First-principles data

formula, case, functional, remark, result
bare InP(110) surface, "surface P atom (bonded to H and 3 In; 0.4 Å below the adsorbate-free surface's top heavy atom) beside the adsorbed product of the step NH3 → NH2* + H* (NH3 dissociates at a bond to H), at a coverage of 0.68/nm²", PBEsol ΔSCF on r²SCAN+rVV10 geometries, "its lab check passed, but had no case like this; the product may have lower forms", "EB(P 2p3/2) (adsorbate-free surface E_vac = 0, calibrated to one experimental line) 134.11 eV; XPS chemical shift of P 2p3/2 from the substrate component 0.60 eV"
nitrogen-containing SiO₂ on the (001) surface of silicon, added P atom (bonded to 3 O at 1.63 to 1.64 Å; 5.9 Å into the amorphous SiO2 from the interface) at a Si dangling bond (backed by three O) with P in place of the Si (charge 0; 5.9 Å into the amorphous SiO2 from the interface) in a stack, r²SCAN ΔSCF on HSE06 geometries, atoms' shifts narrowly missed their lab check; one small model of the interface, "P 2p3/2 BE (vs. Si VBM, calibrated to one measured peak) 133.13 eV"